{"compound": "BCl3 adsorbed on Ir(111)-(2×2)-O with 0.25 ML O in fcc hollows", "system": "molecular adsorbate, areal density 0.98 nm⁻²", "method": "r2SCAN+rVV10", "remark": "partly dissociated, with a bond stretched by over 18%; a bond of the surface opens", "shortest interfacial Cl-Ir bond, adsorbate Cl to substrate Ir [angstrom]": 2.38, "shortest interfacial B-O bond, adsorbate B to substrate O [angstrom]": 1.33, "largest Δr(B–Cl) upon adsorption [angstrom]": 0.372}